Computed values

Task: estimate the rev-vdW-DF2 result for CCHC* → CHC* + C* on Ru(10-11).
Answer: C–C separation in the transition state of the bond undergoing scission 1.91 angstrom, absolute value of the transition-state imaginary frequency, frozen slab 308 1/cm, net QTAIM charge on the adsorbate in the transition state -1.23 e and ZPVE correction to the forward barrier height -0.04 eV

Q: What does rev-vdW-DF2 give for CCHCHC(C)O* → CCHCHCO* + C* on Ir(211) (remark: the barrier may be far too high, as the path may not begin at the reactant's lowest pose)?
A: The C–C separation in the transition state of the bond undergoing scission is 1.90 angstrom, the absolute value of the transition-state imaginary frequency, frozen slab is 340 1/cm, the net QTAIM charge on the adsorbate in the transition state is -0.79 e and the ZPVE correction to the forward barrier height is -0.04 eV.